First-principles data

PBEsol run on Rh, (001) slab, roughly 9 Å in thickness, outermost Rh sites occupied by Pt finished: electron work function = 5.66 eV
PBEsol run on monoclinic CdAg₅Al₁₀ (No. 8), pair in the close arrangement finished: DOS near EF (about ±0.4 eV) = 0.333 states/eV per atom
r2SCAN run on Ba2OsInO6 (Fm-3m), neutral Ba-on-In antisite, 40-atom cell (remark: not the ground state) finished: average outward displacement of the defect's nearest neighbors = 0.170 Å, greatest distance moved by any host atom = 0.503 Å
optB86b-vdW run on orthorhombic MgSiN₂, Sb substituting for Mg, 6.25% Sb doping finished: net spin magnetisation per cell = 0.998 Bohr magnetons, largest atomic spin magnetic moment = 0.271 Bohr magnetons
r2SCAN+D3(BJ) run on 2H-TaS₂ (No. 194) finished: a-axis lattice constant = 3.319 Å, cell length c = 12.11 Å; vs experiment: a = 3.31, c = 12.1 Å (hexagonal, two-layer)
PBEsol run on Tl2PbHfSe4 (C2/c), neutral Hf interstitial, 32-atom cell finished: calculated highest occupied to lowest unoccupied eigenvalue gap = 0.000 eV
r2SCAN run on rhombohedral SrUO₄, (112̄0) surface, 5.8 Å thick film finished: calculated band gap = 1.95 eV
r2SCAN run on monoclinic Zn₈BS₉ (No. 8), middle impurity pair finished: shortest B···B pair distance d_min = 5.372 Å
LDA run on hexagonal SrRhAs (No. 194), (112̄0) surface, 6.2 Å thick film finished: DOS near EF (about ±0.2 eV) = 0.651 states/eV per atom
PBEsol run on MoNi2Cu (P4/mmm) finished: formation energy from the elements = -0.02 eV atom⁻¹
HSE06 run on rhombohedral CsBiSTe (No. 160), (112̄0) surface, 8.7 Å thick film finished: E_vac − E_CBM = 2.10 eV
PBEsol run on tetragonal CdAs₂ (No. 92), (001) surface, 15.4 Å thick film finished: ionization potential = 4.65 eV
LAK run on trigonal ordered K₀.₅Na₀.₅GeAs (No. 156), (112̄0) surface, 5.7 Å thick film finished: E_vac − E_CBM = 2.45 eV
r2SCAN+D3(BJ)-ATM run on monoclinic Hf₂Ti₂VSe₁₀ (No. 12), 2D sheet, 1 ML finished: net spin moment = 0.09 μB per atom
r2SCAN+SOC run on tetragonal LaSc₂In₃ (No. 123) finished: volume per atom = 25.0 A^3/atom
LDA run on monoclinic Au₂Pd₃Sn₂ (No. 12), Cd substituting for Au, 1 out of 8 (remark: doubtful: it includes the strain energy of another functional's geometry) finished: substitution energy = -0.11 eV
HSE06 run on monoclinic CdZn₅Se₆ (No. 8), P substituting for Se (site 1 of 6), 1 out of 18 (remark: doubtful: it includes the strain energy of another functional's geometry) finished: substitution energy = 2.61 eV
PBEsol run on tetragonal Ti₅Pt₃ (No. 115), Au substituting for Pt (12-fold site), 1 out of 12 finished: substitution energy = 1.15 eV
PBEsol run on alpha-Li₇VN₄, neutral vanadium vacancy defect, supercell size: 48 atoms finished: net spin magnetisation per cell = 5 Bohr magnetons, largest atomic spin magnetic moment = 0.789 Bohr magnetons
HISS run on tetragonal BaLa₃ (No. 123), (110) surface, 7.9 Å thick film finished: DOS near EF (about ±0.2 eV) = 1.422 states/eV per atom
BEEF-vdW run on rhombohedral Pd₈AuSn₆ (No. 148), (101̄1) surface, 12.4 Å thick film finished: DOS near EF (about ±0.2 eV) = 0.438 states/eV per atom
PBEsol run on cubic FeCoNiAl (No. 216), Ir substituting for Co, 1 out of 8 finished: a-axis lattice constant = 5.677 Å, mean dopant-site bond length (CN = 8) = 2.520 Å, change in cell volume per atom = 1.384 %
HSE06 run on SrI2 (Pbca), Cl substituting for I (3-fold site), 1 in 16 finished: substitution energy = -0.84 eV
r2SCAN run on triclinic Y₅Sc₄In₄ (No. 2), Hf substituting for Sc, 1 out of 8 finished: a-axis lattice constant = 4.753 Å, lattice constant b = 8.848 Å, cell length c = 9.084 Å, mean dopant-site bond length (CN = 12) = 3.277 Å, change in cell volume per atom = -0.730 %